Compound & Symmetry & System & Method & Remark & Result \\
\hline
HfWO5 & Pmn21 & -0.5% uniaxial strain along [100] & SevenNet-0+D3(BJ) (machine-learned potential) & - & ΔE vs. the undeformed cell 0.267 meV atom⁻¹; applied uniaxial stress (σ > 0 for tension) -1.187 GPa \\
Mo2GaC MAX phase & P63/mmc & +1.2% biaxial strain in the (0001) plane & PET-OMAD-S (machine-learned potential) & - & ΔE vs. the undeformed cell 2.312 meV atom⁻¹; mean biaxial stress (tension positive) 2.383 GPa \\
BaSr2Sn3O9 & P4/mmm & +1.5% biaxial strain in the (001) plane & rigid-ion Morse (force field) & - & ΔE vs. the undeformed cell 5.687 meV atom⁻¹; mean biaxial stress (tension positive) 4.312 GPa \\
Ba2ZrTiO6 & Pmm2 & +3% biaxial strain in the (001) plane & rigid-ion Morse (force field) & doubtful & ΔE vs. the undeformed cell 24.17 meV atom⁻¹; mean biaxial stress (tension positive) 8.716 GPa \\
beta-Sn3N4 & P63/m & +1.5% uniaxial strain along [11-20] & PBE & - & ΔE vs. the undeformed cell 0.923 meV atom⁻¹; applied uniaxial stress (σ > 0 for tension) 1.233 GPa \\
TiSiC2 & P3m1 & +4.5% uniaxial strain along [1-100], other dimensions held & PBE & - & ΔE vs. the undeformed cell 22.42 meV atom⁻¹; applied uniaxial stress (σ > 0 for tension) 13.64 GPa \\
ordered Ga0.5Al0.5 & P-3m1 & +3.6% biaxial strain in the (0001) plane & PET-MAD-S 1.6 (machine-learned potential) & - & ΔE vs. the undeformed cell 8.779 meV atom⁻¹; mean biaxial stress (tension positive) 2.165 GPa \\
cubic perovskite NaTaO3 & - & -1.5% uniaxial strain along [001] & SevenNet-0+D3(BJ) (machine-learned potential) & - & ΔE vs. the undeformed cell 3.785 meV atom⁻¹; applied uniaxial stress (σ > 0 for tension) -6.636 GPa \\
L10 NiFe & P4/mmm & +1.6% uniaxial strain along [001], other dimensions held & PBEsol & doubtful & ΔE vs. the undeformed cell 2.589 meV atom⁻¹ \\
ordered Cd0.5Zn0.5Te & R3m & -2.25% biaxial strain in the (0001) plane & PBEsol & - & ΔE vs. the undeformed cell 7.911 meV atom⁻¹; mean biaxial stress (tension positive) -1.839 GPa \\
alpha-SnS & Pnma & +1.2% biaxial strain in the (100) plane & rVV10 & - & ΔE vs. the undeformed cell 1.741 meV atom⁻¹; mean biaxial stress (tension positive) 0.872 GPa \\
BaSrZrTiO6 & Pmm2 & +4.5% biaxial strain in the (001) plane, other dimensions held & MACE-MPA-0 (machine-learned potential) & - & ΔE vs. the undeformed cell 55.20 meV atom⁻¹; mean biaxial stress (tension positive) 12.35 GPa \\
WMoO6 & P4mm & -1% biaxial strain in the (001) plane & LDA & - & ΔE vs. the undeformed cell 3.883 meV atom⁻¹; mean biaxial stress (tension positive) -4.501 GPa \\
ordered W0.5Mo0.5Se2 & - & 2D form, +1.6% uniaxial strain along a shortest lattice vector & Stillinger-Weber (force field) & - & ΔE vs. the undeformed cell 2.769 meV atom⁻¹; uniaxial stress as force per unit width (positive for tension) 1.767 N/m \\
HfTi2V2N5 & Immm & +1.5% shear strain between [100] and [001] & GFN1-xTB (tight binding) & - & ΔE vs. the undeformed cell 0.280 meV atom⁻¹; shear stress τ 0.784 GPa \\
Y2CoAgBi2 & R3m & -2% biaxial strain in the (0001) plane & MACE-MPA-0 (machine-learned potential) & - & ΔE vs. the undeformed cell 7.386 meV atom⁻¹; mean biaxial stress (tension positive) -2.500 GPa \\